Calculated properties

With r2SCAN+rVV10, we obtain for a Ba-on-In substitution in zinc-blende InP a distance from the Ba atom to its nearest neighbour, P (charge +1) of 2.98 Å, a displacement of the Ba atom from the lattice site (charge +1) of 1.27 Å, a distance from the Ba atom to its nearest neighbour, P (charge 0) of 2.90 Å, a displacement of the Ba atom from the lattice site (charge 0) of 1.06 Å, a distance from the Ba atom to its nearest neighbour, P (charge -1) of 2.91 Å and a displacement of the Ba atom from the lattice site (charge -1) of 0.96 Å.